DFT results

1. m-hafnium oxide, hafnium monovacancy, charge +1, spin 1/2, about C1 symmetry, nucleus: Hf with 7 O at 2.01 to 2.36 Å, 2.1 Å from the atom with the most spin: DD-PBE0 on HSE06 geometries (remark: a lower, rearranged state exists; the state is in doubt; the isotropic part lacks core polarization) Hf-177 isotropic HFCC -32.7 MHz, ¹⁷⁷Hf dipolar HFC A_dip (A∥ = A_iso + 2A_dip) 1.06 MHz